Formula; Space group; Theory; N(E) within ~0.4 eV of EF [states/eV per atom]
rhombohedral S4Sc5Se; R-3m, No. 166; LDA; 0.574